Computed values

compound, space group, system, functional, remark, result
barium indium phosphide Ba3In2P4, C2/c, "Si substituting for In, 1 in 8", HSE06, -, computed largest gap near EF 1.744 eV; computed highest occupied to lowest unoccupied eigenvalue gap 0.000 eV
lanthanum nickel gallium silicide La2Ni4GaSi3, P-4m2, -, LDA, -, "near-Fermi-level density of states (DOS, window half-width ≈ 0.4 eV) 0.708 states/eV per atom"
hafnium iridium nickel germanide HfIrNi2Ge2, P4mm, -, PBEsol, -, volume 14.0 Å³/atom
Ca-Ir-Sn compound CaIr2Sn2, P4/nmm, "(110)-oriented surface, 8.7 Å film", HISS+SOC, -, "near-Fermi-level density of states (DOS, window half-width ≈ 0.2 eV) 0.365 states/eV per atom"
strontium nickel antimonide Sr3Ni4Sb4, I-42m, "La substituting for Sr, 1 in 9", HSE06, -, "near-Fermi-level density of states (DOS, window half-width ≈ 0.4 eV) 0.420 states/eV per atom"
osmium ruthenium phosphide OsRuP4, P2/m, -, r2SCAN, -, volume 14.7 Å³/atom
TiWRu3Co3, P-4m2, "Mg substituting for Ti, 1 in 4", OFR2, doubtful: it includes the strain energy of another functional's geometry, substitution energy 2.13 eV
Fe-Co-Ni compound Fe8Co7Ni, I4/mmm, "neutral Co vacancy defect (site 4 of 4), 32-atom cell, from the pure elements", MACE-MPA-0 (machine-learned potential), -, energy of formation 1.70 eV
Sn4GeSe10, C2/m, "atomically thin sheet, 1 layer", rVV10, -, cleavage energy 0.39 J/m^2
NiAu2, I4/mmm, "Pt substituting for Au, 1 in 18", N12, doubtful, M_tot per cell 0.011 μ_B
indium gallium phosphide InGa2P3, C2/m, "(100)-oriented surface, 11.9 Å film", r²SCAN+D3(BJ), -, conduction band minimum below the vacuum level 4.09 eV
ζ-niobium pentoxide, -, "Sc substituting for Nb, 1 in 8", HSE06, -, "unit-cell parameter a 12.88 angstrom; unit cell dimension b 4.964 angstrom; unit cell dimension c 5.605 angstrom; ⟨dNN⟩ (dopant site, 6-fold coordination) 2.095 angstrom; change in average atomic volume 3.300 %"
ZrPd5In4, P4/mmm, "(110) surface, 4.7 Å film", HSE06, -, work function 4.27 eV
barium vanadium oxide Ba2V3O9, P2_1, -, r²SCAN+D3(BJ)-ATM, -, largest atomic spin magnetic moment 0.768 μ_B
zirconium tin oxide ZrSnO4, C2/c, "(001)-oriented surface, 7.6 Å film", r2SCAN, -, conduction band minimum below the vacuum level 3.67 eV
Al2B4AsP3Sb2, Cm, -, HSE06, -, average nearest-neighbor distance for phosphorus atoms 2.011 angstrom; average nearest-neighbor distance for arsenic atoms 2.206 angstrom
YLuGe2O7, C2, "neutral Ge vacancy defect, 33-atom cell", r2SCAN, -, computed largest gap near EF 2.063 eV; computed highest occupied to lowest unoccupied eigenvalue gap 0.368 eV
(100)-oriented indium bismuthide surface, P4/nmm, 12.2 Å film, PBEsol, doubtful, "near-Fermi-level density of states (DOS, window half-width ≈ 0.2 eV) 0.520 states/eV per atom"
Mg-Hf-Zr compound MgHf2Zr, P4mm, -, r2SCAN, -, unit-cell parameter a 3.128 angstrom; unit cell dimension c 9.240 angstrom; crystallographic density Dx 8.677 g/cm³; mean NN distance 3.109 angstrom; min. internuclear distance 3.090 angstrom
titanium tantalum niobium carbide TiTa2Nb5C4, P3m1, "Sc substituting for Ti, 1 in 4", r2SCAN, -, "unit-cell parameter a 3.121 angstrom; unit cell dimension c 19.92 angstrom; ⟨dNN⟩ (dopant site, 3-fold coordination) 2.269 angstrom; change in average atomic volume 0.736 %"
C54 TiSi2, Fddd, "V substituting for Si, 1 in 24", r2SCAN, -, substitution energy 1.18 eV
Mg-Ga compound Mg3Ga, Pmmn, "Hg substituting for Ga, 1 in 8", r2SCAN, -, "near-Fermi-level density of states (DOS, window half-width ≈ 0.4 eV) 0.347 states/eV per atom"
scandium indium aluminum nitride ScInAlN3, C2/c, "(010)-oriented surface, 14.0 Å film", LDA, doubtful: it includes the strain energy of another functional's geometry, specific surface energy 2.47 J/m^2
AlB2-type zirconium diboride, -, "La substituting for Zr, 1 in 8", PBEsol, -, "near-Fermi-level density of states (DOS, window half-width ≈ 0.4 eV) 0.127 states/eV per atom"